First-principles data

At the DFT-HSE06 level, MgCdZnSe₃ in Imm2, #44 shows a calculated smallest direct gap of 2.280 eV.

According to DFT-r2SCAN, ZnGaNO(0 1 0) in Pmc2₁, #26 (film thickness 16.7 Å) has a calculated smallest direct gap of 1.707 eV.

At the rVV10 level, a 2D sheet of SnAt₂ in P6₃mc, #186 (N = 2 layers) shows a calculated smallest direct gap of 1.421 eV.

At the DFT-PBEsol level, CsZnInP₂(1 0 0) in C2/m, #12 (film thickness 13.3 Å) shows a calculated smallest direct gap of 0.723 eV.

At the HSE03 level, Ti₂Pd₂GaBi(1 1 0) in I4̄2d, #122 (film thickness 8.6 Å) shows a calculated smallest direct gap of 0.272 eV.

According to DFT-r2SCAN, Li₂ZnSi(0001) in P6₃/mmc, #194 (film thickness 4.1 Å) has a calculated smallest direct gap of 0.237 eV.

According to DFT-HSE06, tetragonal barium peroxide in I4/mmm, #139 has a calculated smallest direct gap of 3.803 eV.

At the DFT-HSE06 level, CaBiO₂I(1 0 0) in I4mm, #107 (film thickness 9.9 Å) shows a calculated smallest direct gap of 1.354 eV.

At the DFT-HSE06 level, MgAg₂SiS₄(1 0 0) in I4̄2m, #121 (film thickness 8.2 Å) shows a calculated smallest direct gap of 1.633 eV.

According to MGGAC, Ag2ClBr in Fmm2 has a calculated smallest direct gap of 2.150 eV.

According to DFT-HSE06, CdHg₂S₃(1 0 0) in Cmc2₁, #36 (film thickness 6.2 Å) has a calculated smallest direct gap of 2.679 eV.

At the HLE16 level, the (100) surface of GaAl2P2Sb in I-4m2 (8.0 Å film) shows a calculated smallest direct gap of 1.605 eV.

According to DFT-HSE06, a film with its surfaces parallel to the (110) planes of BeSnSb₂ (≈11-Å-thick layer with the outermost Sb substituted by P, indices in the ordered crystal's lattice basis) has a calculated smallest direct gap of 0.681 eV.

At the r²SCAN+rVV10 level, Rb₂MgCl₂I₂(1 0 0) in I4/mmm, #139 (film thickness 7.6 Å) shows a calculated smallest direct gap of 3.784 eV.

According to DFT-r2SCAN, PdSeI₂(0 1 0) in P1̄, #2 (film thickness 19.0 Å) (remark: doubtful: the gap is so narrow that the bands may be crossed or inverted) has a calculated smallest direct gap of 0.540 eV.

At the optB88-vdW level, a 2D sheet of WMoSe₂Te₂ in Cm, #8 (1-layer slab) shows a calculated smallest direct gap of 1.199 eV.

According to WC, the (010) surface of Rb2PdO2 in Cmc21 (5.6 Å film) (remark: doubtful) has a calculated smallest direct gap of 1.164 eV.

According to HISS, a 2D sheet of CaS₂O₆ in R3, #146 (N = 2 layers) has a calculated smallest direct gap of 8.236 eV.

According to DFT-PBEsol, Sc₂S₂Te(0 1 0) in Immm, #71 (film thickness 10.1 Å) has a calculated smallest direct gap of 1.251 eV.

At the vdW-DF-cx level, a film with its surfaces parallel to the (112̄0) planes of KCuTe (around 11 Å in thickness, indices relative to the ordered structure's axes) shows a calculated smallest direct gap of 1.288 eV.

According to HISS, a 2D sheet of Pb₂CdO₂I₂ in C2/m, #12 (1-layer slab) has a calculated smallest direct gap of 3.780 eV.

According to DFT-HSE06, PbN3Br in Pnma has a calculated smallest direct gap of 3.983 eV.

At the DFT-HSE06 level, MgCu₂SiSSe₃(0 1 0) in Cm, #8 (film thickness 7.9 Å) shows a calculated smallest direct gap of 2.756 eV.

According to r²SCAN+D4, Mg₃S₂Se(0 1 0) in Immm, #71 (film thickness 13.2 Å) has a calculated smallest direct gap of 3.121 eV.